Calculated properties

formula; case; theory; remark; oxygen-17 quadrupolar coupling C_Q [MHz]
InGaZnO4 (amorphous, low density, 5.24 g/cm³); "O atom (bonded to 1 In, 1 Ga and 1 Zn; 3.04 Å from the defect) at an O vacancy (charge 0; the missing O was bonded to 1 In and 2 Zn; nearest metals In at 1.7 Å, Zn at 1.7 Å, Zn at 2.9 Å, Ga at 3.1 Å and Ga at 3.3 Å)"; HSE06 on r2SCAN geometries; "such values missed their lab check; a learned potential made the glass"; 4.30